DFT results

Calculations on B2 Mg1 O4 (No. 82) with r²SCAN yield a G-modulus of 101 GPa and a Young modulus of 255 GPa.
With r2SCAN+rVV10, we obtain for Ge1 Rb2 S3 (No. 12) a G-modulus of 7 GPa and a Young modulus of 19 GPa.
With r²SCAN, we obtain for Cl1 I2 Si1 (No. 12) a G-modulus of 2 GPa and a Young modulus of 6 GPa.
Calculations on Ca4 Cl1 F1 N2 (No. 166) with r²SCAN yield a G-modulus of 45 GPa and a Young modulus of 111 GPa.
Calculations on N3 Ta1 Zr1 (No. 73) with r²SCAN yield a G-modulus of 125 GPa and a Young modulus of 321 GPa.
Calculations on DyNiGe (Pnma) with r²SCAN yield a G-modulus of 63 GPa and a Young modulus of 160 GPa.
With r2SCAN+U+rVV10, we obtain for Cu5O2(AsO4)2 (P-1) a G-modulus of 46 GPa and a Young modulus of 120 GPa.
With r²SCAN, we obtain for Be15 Ni2 Ti2 (No. 166) a G-modulus of 128 GPa and a Young modulus of 294 GPa.
With r²SCAN, we obtain for B3 Ga1 O9 Sr3 (No. 148) a G-modulus of 55 GPa and a Young modulus of 139 GPa.
Calculations on Sn1 Ti4 (No. 74) with r²SCAN yield a G-modulus of 51 GPa and a Young modulus of 131 GPa.
Calculations on Ba1 N2 (No. 15) with r²SCAN yield a G-modulus of 29 GPa and a Young modulus of 75 GPa.
Calculations on O12 Sc4 Zr3 (No. 2) with r²SCAN yield a G-modulus of 79 GPa and a Young modulus of 209 GPa.
With r2SCAN+U, we obtain for Fe8 O9 (No. 2) a G-modulus of 68 GPa and a Young modulus of 178 GPa.
With r²SCAN, we obtain for Al1 Fe1 Ga1 (No. 107) a G-modulus of 98 GPa and a Young modulus of 231 GPa.
With r²SCAN, we obtain for Fe1 Rh7 (No. 225) a G-modulus of 147 GPa and a Young modulus of 373 GPa.
With r²SCAN, we obtain for Co5 Fe4 (No. 139) a G-modulus of 111 GPa and a Young modulus of 281 GPa.
With r²SCAN, we obtain for Co1 Li1 Si1 Ti1 (No. 216) a G-modulus of 115.6 GPa and a Young modulus of 280 GPa.
With r²SCAN, we obtain for In1 N1 Ti3 (No. 221) a G-modulus of 68 GPa and a Young modulus of 179 GPa.
With r²SCAN, we obtain for P3 Sc4 Te1 (No. 194) a G-modulus of 64 GPa and a Young modulus of 157 GPa.
With r2SCAN+U, we obtain for TiV2O4 (P-1) a G-modulus of 91 GPa and a Young modulus of 231 GPa.
Calculations on dolomite-type CaSn(BO<sub>3</sub>)<sub>2</sub> with r²SCAN yield a G-modulus of 64 GPa and a Young modulus of 165 GPa.
With r2SCAN+D4, we obtain for P4S5 (P21/m) a G-modulus of 8 GPa and a Young modulus of 20 GPa.
Calculations on CsNbSBr4 (C2) with r2SCAN+rVV10 yield a G-modulus of 8 GPa and a Young modulus of 21 GPa.
With r²SCAN, we obtain for As2 Mg1 Ni4 (No. 136) a G-modulus of 43 GPa and a Young modulus of 119 GPa.
With r²SCAN, we obtain for Ni9 Sb2 Ta1 (No. 123) a G-modulus of 84 GPa and a Young modulus of 220 GPa.
With r²SCAN, we obtain for Au3 In4 La1 (No. 123) a G-modulus of 23 GPa and a Young modulus of 64 GPa.
Calculations on Ge1 Mg1 Na2 Te4 (No. 121) with r²SCAN yield a G-modulus of 6 GPa and a Young modulus of 17 GPa.
Calculations on C3 Nb1 Ti2 (No. 71) with r²SCAN yield a G-modulus of 208 GPa and a Young modulus of 501 GPa.
Calculations on BaPtF6 (R-3) with r²SCAN yield a G-modulus of 27 GPa and a Young modulus of 66 GPa.
With r²SCAN, we obtain for ordered Hf<sub>0.5</sub>Zr<sub>1.5</sub>Se<sub>3</sub> (No. 12) a G-modulus of 42 GPa and a Young modulus of 106 GPa.
With r2SCAN+rVV10, we obtain for Se4 Sn3 (No. 55) a G-modulus of 18 GPa and a Young modulus of 43 GPa.
Calculations on B4 Ir5 La2 (No. 69) with r²SCAN yield a G-modulus of 120 GPa and a Young modulus of 304 GPa.